Simulation summary

When monoclinic barium lanthanum copper selenide BaLaCuSe₃ (P2₁/m) is calculated with vdW-DF-cx, the computed VBM–CBM gap is 0.81 eV.